DFT results

According to transition-state theory on HSE06-D3(BJ)//r²SCAN+rVV10, the reaction C5H9O2* + H2 → tBuCOOH + H* at a full inhibitor layer of pivalic acid (bound by tBuCOOH + NH2* → C5H9O2* + NH3; 3.4 per nm²) on amorphous Si3N4 with 4.3 NH2 and 4.3 NH per nm² (1.16 nm² cell, gas at 10 Pa) (remark: r2SCAN+rVV10 missed its lab check on layers' densities and losses; its edge-sharing tetrahedra may be unusually reactive; one patch of a glass that a learned potential made; the slab has a lower form) has a Arrhenius activation energy of desorption of the gaseous product (250 °C) of 0.88 eV and a log10 of the rate constant of desorption of the gaseous product in s⁻¹ (250 °C) of 8.7.

According to transition-state theory on ωB97M-V//r²SCAN+rVV10, the reaction N-H* + SiMe3(NMe2) → N-SiMe3* + HNMe2 (SiMe3(NMe2) = (dimethylamino)trimethylsilane) on monoclinic HfO2(001) (aminated, bridging NH2: 3.8 nm⁻², bridging OH: 3.8 nm⁻²) (1.06 nm² slab cell, gas phase at 10 Pa) (remark: not checked against measurements; the slab has a lower form) has a Arrhenius activation energy of desorption of the gaseous product (250 °C) of 0.32 eV and a log10 of the rate constant of desorption of the gaseous product in s⁻¹ (250 °C) of 12.6.

At the transition-state theory on r²SCAN+rVV10 level, the reaction CH3S* + H* → MeSH at a full inhibitor layer of methanethiol (bound by MeSH + OH* → CH3S* + H2O; 4.5 per nm²) on a-Al2O3 with a surface OH coverage of 7.2 per nm² (slab cell with a surface area of 1.11 nm²) (remark: this method missed its lab check on layers' densities and losses; one patch of a glass that a learned potential made; the slab has a lower form; with estimated vibrations) shows a Arrhenius activation energy of desorption of the gaseous product (250 °C) of 0.97 eV, a log10 of the prefactor of desorption of the gaseous product in s⁻¹ (250 °C) of 17.0 and a log10 of the rate constant of desorption of the gaseous product in s⁻¹ (250 °C) of 7.6.

According to transition-state theory on r²SCAN+rVV10, the reaction OH* + AcOH → OAc* + H2O (AcOH = acetic acid) on methylated a-SiO2 representing SiOCH, with surface densities of 2.8 nm⁻² for Si-CH3 and 1.4 nm⁻² for OH (1.45 nm² slab cell, gas phase at 10 Pa) (remark: not checked against measurements; a lower, reacted state exists; one patch of a glass that a learned potential made; the slab may have a lower form) has a Arrhenius activation energy of desorption of the gaseous product (250 °C) of 0.28 eV, a log10 of the prefactor of desorption of the gaseous product in s⁻¹ (250 °C) of 15.1 and a log10 of the rate constant of desorption of the gaseous product in s⁻¹ (250 °C) of 12.3.

At the transition-state theory on rev-vdW-DF2//r²SCAN+rVV10 level, the reaction O-H* + HfCp(NMe2)3 → O-Hf(C5H5)(NMe2)2* + HNMe2 (HfCp(NMe2)3 = (cyclopentadienyl)tris(dimethylamido)hafnium) on amorphous TiO2 with 4.1 OH per nm² (1.46 nm² cell, gas at 10 Pa) (remark: not checked against measurements; an upper limit; one patch of a glass that a learned potential made) shows a Arrhenius activation energy of desorption of the gaseous product (250 °C) of 1.20 eV and a log10 of the rate constant of desorption of the gaseous product in s⁻¹ (250 °C) of 6.8.

At the transition-state theory on rev-vdW-DF2//r²SCAN+rVV10 level, the reaction O-H* + HfCl4 → O-HfCl3* + HCl on a-Ta2O5 with a surface OH coverage of 4.7 per nm² (1.27 nm² slab cell, gas phase at 10 Pa) (remark: not checked against measurements; one patch of a glass that a learned potential made; other bonds change too; the slab has a lower form; with estimated vibrations) shows a Arrhenius activation energy of desorption of the gaseous product (250 °C) of 0.28 eV and a log10 of the rate constant of desorption of the gaseous product in s⁻¹ (250 °C) of 12.8.

At the transition-state theory on optB88-vdW//r²SCAN+rVV10 level, the reaction [C2H3O2]* + Mo(C6H6)2 → [C2H3O2]Mo(C6H6)* + C6H6 at a full inhibitor layer of acetic acid (bound by AcOH → C2H3O2* + ½ H2; 5.6 per nm²), less one molecule per cell, on clean TiN(100) (1.78 nm² slab cell, gas phase at 10 Pa) (remark: not checked against measurements; its electronic state is in doubt; with estimated vibrations) shows a Arrhenius activation energy of desorption of the gaseous product (250 °C) of 0.42 eV and a log10 of the rate constant of desorption of the gaseous product in s⁻¹ (250 °C) of 11.8.

At the transition-state theory on rev-vdW-DF2//r²SCAN+rVV10 level, the reaction O-H* + MoCl5 → O-MoCl4* + HCl on hydroxylated m-ZrO2(-111), bridging OH coverage 4.5 nm⁻² (1.33 nm² slab cell, gas phase at 10 Pa) (remark: not checked against measurements; with estimated vibrations) shows a Arrhenius activation energy of desorption of the gaseous product (250 °C) of 0.43 eV and a log10 of the rate constant of desorption of the gaseous product in s⁻¹ (250 °C) of 11.5.